Computed values

PBEsol run on clean (111) surface of rhodium, band of the Co-C stretch of C bonded to Co, O and three Rh (mixed with the skeletal bend at Rh bonded to C, O and 9 Rh; the lower in wavenumber of 2 such; one mode per cell) at the reacting site after the step CoCp(CO)2 → Co(C5H5)(CO)* + CO*, 1.0 nm² cell (remark: the product may have lower forms) finished: d_avg of the bonds involved in the stretching mode = 1.824 Å
rev-vdW-DF2 run on clean Si(001)-2×1, band of the Ge-Si stretch of SiH2 bonded to Cl and Ge (one mode per cell) at the reacting site after the step SiH3Cl(g) → SiH2Cl* + H* (at neighbouring atoms of two dimers in one row (bare Si and bare Ge)), 2.4 nm² cell (remark: the product may have lower forms) finished: d_avg of the bonds involved in the stretching mode = 2.382 Å
rev-vdW-DF2 run on (101)-oriented alpha-cristobalite SiO₂ with 4.9 Q3 Si-OH surface sites per nm², band of the O-H stretch of OH bonded to Si (the higher in wavenumber of 2 such; one mode per cell) at the reacting site before the step La-O-H* + HfCl4 → La-O-HfCl3* + HCl (earlier: LaCp3 binds at O-H and loses Cp as CpH, then H2O replaces the grafted group's Cp with OH, releasing CpH (twice)), 1.6 nm² cell (remark: other bonds also changed, which the equation doesn't show) finished: d_avg of the bonds involved in the stretching mode = 0.971 Å
r²SCAN+rVV10 run on clean (0001) surface of ruthenium, band of the C-C stretch of CH bonded to two C and Co (the lower in wavenumber of 2 such; one mode per cell) at the reacting site after the step CoCp(CO)2 → Co(C5H5)(CO)* + CO*, 1.0 nm² cell (remark: the product may have lower forms) finished: d_avg of the bonds involved in the stretching mode = 1.426 Å, Cartesian force constant of the bonded pair projected onto the bond axis = 27.7 eV/Å²
rev-vdW-DF2 run on a-HfO₂ (6.7 OH/nm²), band of the O-H stretch of weakly hydrogen-bonded OH bonded to two Hf (the lower in wavenumber of 2 such; one mode per cell) at the reacting site before the step O-H* + O-HfCl3* → (O)2HfCl2* + HCl (earlier: HfCl4 binds at O-H and loses Cl as HCl), 1.2 nm² cell (remark: one small patch, and a learned potential made the glass) finished: d_avg of the bonds involved in the stretching mode = 0.979 Å
rev-vdW-DF2 run on pristine wurtzite ZnO(101̄0) surface, band of the Mo-O stretch of O bonded to Mo (one mode per cell) at the reacting site after the step MoO2Cl2 → MoO2Cl* + Cl*, 1.3 nm² cell (remark: the product may have lower forms) finished: d_avg of the bonds involved in the stretching mode = 1.678 Å
r²SCAN+rVV10 run on hydroxylated (0001) surface of hexagonal La₂O₃ with 10.0 OH groups per square nanometer, band of the antisymmetric La-O stretch of O bonded to Hf and three La (mixed with the Hf-O stretch of OH bonded to Hf and two La; skeletal bend at La bonded to eight O; one mode per cell) at the reacting site before the step O-HfCl3* + H2O → O-HfCl2(OH)* + HCl (earlier: HfCl4 binds at O-H and loses Cl as HCl), 1.2 nm² cell (remark: one of several forms of this termination) finished: d_avg of the bonds involved in the stretching mode = 2.490 Å, Cartesian force constant of the bonded pair projected onto the bond axis = 1.1 eV/Å², relative contribution of the named vibration to the band = 27 %
r²SCAN+rVV10 run on β-Si₃N₄(0001) with surface densities of 6.0 nm⁻² for NH₂ and 6.0 nm⁻² for NH, band of the antisymmetric Si-N stretch of N bonded to Hf and three Si (mixed with the Si-N stretch of NH bonded to Hf and Si; the lower in wavenumber of 2 such; one mode per cell) at the reacting site after the step N-Hf(NH2)(NMe2)2* + NH3 → N-Hf(NH2)2(NMe2)* + HNMe2 (earlier: Hf(NMe2)4 binds at N-H and loses NMe2 as HNMe2, then NH3 replaces the grafted group's NMe2 with NH2, releasing HNMe2), 1.5 nm² cell (remark: the product may have lower forms) finished: d_avg of the bonds involved in the stretching mode = 1.759 Å, Cartesian force constant of the bonded pair projected onto the bond axis = 13.9 eV/Å², relative contribution of the named vibration to the band = 42 %
rev-vdW-DF2 run on clean (1̄11) surface of ZrO₂ in the monoclinic phase, band of the symmetric Hf-O stretch of O bonded to Hf and two Zr (mixed with the skeletal bend at Zr bonded to seven O; one mode per cell) at the reacting site after the step HfCl3* → HfCl2* + Cl* (earlier: HfCl4 dissociates at its bond to Cl), 1.3 nm² cell (remark: the product may have lower forms) finished: d_avg of the bonds involved in the stretching mode = 2.012 Å
PBEsol run on clean (110) surface of molybdenum, band of the antisymmetric C-H stretch of CH2 bonded to C and three Mo (one mode per cell) at the reacting site after the step ZnEt2 → ZnEt* + Et*, 1.1 nm² cell (remark: the product may have lower forms) finished: d_avg of the bonds involved in the stretching mode = 1.144 Å
PBEsol run on GaN(101̄0) surface with each top-layer Ga capped by one NH₂ and each top-layer N by one H, band of the symmetric N-H stretch of weakly hydrogen-bonded NH2 bonded to Ga (4 modes per cell) at the reacting site before the step N-H* + HfCl4 → N-HfCl3* + HCl, 1.0 nm² cell finished: d_avg of the bonds involved in the stretching mode = 1.032 Å
r²SCAN+rVV10 run on clean (110) surface of tungsten, band of the symmetric W-F stretch of F bonded to two W (mixed with the W-F stretch of F bonded to Mo and W; one mode per cell) at the reacting site after the step MoF6 → MoF5* + F*, 1.1 nm² cell (remark: the product may have lower forms) finished: d_avg of the bonds involved in the stretching mode = 2.109 Å, Cartesian force constant of the bonded pair projected onto the bond axis = 7.1 eV/Å², relative contribution of the named vibration to the band = 72 %
PBEsol run on amorphous InGaZnO4 with 6.9 OH per nm², band of the O-H stretch of hydrogen-bonded OH bonded to Ga and In (the lower in wavenumber of 2 such; one mode per cell) at the reacting site after the step O-H* + MoO2Cl2 → O-MoO2Cl* + HCl, 1.2 nm² cell (remark: one small patch, and a learned potential made the glass; the product may have lower forms) finished: d_avg of the bonds involved in the stretching mode = 1.008 Å
PBEsol run on GaAs(110) surface with each top-layer Ga capped by one OH and each top-layer As by one H, band of the O-H stretch of OH bonded to Ga (the higher in wavenumber of 2 such; one mode per cell) at the reacting site after the step O-H* + SiMe3(NMe2) → O-SiMe3* + HNMe2, 1.4 nm² cell (remark: the product may have lower forms) finished: d_avg of the bonds involved in the stretching mode = 0.973 Å
r²SCAN+rVV10 run on hydroxylated (0001) surface of α-Al₂O₃ at a bridging OH coverage of 15.3 nm⁻², band of the O-H stretch of weakly hydrogen-bonded OH bonded to two Al (one mode per cell) at the reacting site after the step O-H* + Hf(MeCp)2Me(OMe) → O-Hf(MeCp)2(OMe)* + CH4, 1.4 nm² cell (remark: the product may have lower forms) finished: d_avg of the bonds involved in the stretching mode = 0.961 Å, Cartesian force constant of the bonded pair projected onto the bond axis = 48.8 eV/Å², length of the H···C hydrogen bond = 2.52 Å
r²SCAN+rVV10 run on clean (111) surface of iridium, band of the Si-H stretch of SiH2 bonded to three Ir (the lower in wavenumber of 2 such; one mode per cell) at the reacting site before the step SiH3* → SiH2* + H* (earlier: SiH4 dissociates at its bond to H), 1.0 nm² cell (remark: one H had left the Si atom beforehand, which the equation doesn't show) finished: d_avg of the bonds involved in the stretching mode = 1.496 Å, Cartesian force constant of the bonded pair projected onto the bond axis = 15.0 eV/Å²